Crystal; Symmetry; System; Method; Remark; Result
Ag2BaO2; I4_1/amd, no. 141; -; r2SCAN; -; "density 6.902 g/cm³; mean distance to the nearest neighbour 2.178 Å; lattice constant a 5.856 Å; lattice constant c 10.81 Å; mean distance from the Ag site to its 2 nearest neighbours 2.077 Å"
Ga2In2Au7; C2/m, no. 12; under 10 GPa pressure; PBEsol; doubtful: the cell's symmetry or starting geometry may have kept it from a lower structure; "lattice constant a 11.99 Å; lattice constant b 8.661 Å; lattice constant c 4.031 Å; density 14.77 g/cm³; mean distance to the nearest neighbour 2.574 Å; shortest distance from Au to its first shell of neighbours 2.505 Å"
Zr2Hf2S7Se; P3m1, no. 156; under uniaxial strain of +2% in the [0001] direction; HSE12; -; calculated smallest direct gap 2.140 eV
Ba4SrMgN2Bi2; Cmmm, no. 65; -; PBEsol; without LO-TO splitting; highest zone-center phonon frequency 496 cm-1
CrCoLi2O4; C2/m, no. 12; under uniaxial strain of +1% in the [001] direction; PBEsol; -; "lattice constant a 9.556 Å; lattice constant b 2.819 Å; lattice constant c 4.963 Å; density 4.759 g/cm³; mean distance to the nearest neighbour 1.962 Å; shortest distance from O to its first shell of neighbours 1.922 Å"
B7NP6; R3m, no. 160; -; PBEsol; -; volume 11 Å³/atom
Zn2KBO3F2; R32, no. 155; -; PBEsol; -; "mean electronic relative permittivity 2.335; long-wavelength refractive index (mean over directions) 1.528; birefringence (extraordinary less ordinary index) -0.111; lowest optical phonon at the zone centre (negative if imaginary) 19.57 cm⁻¹"
GaMgF5; P-1, no. 2; -; HSE06; -; calculated smallest direct gap 7.073 eV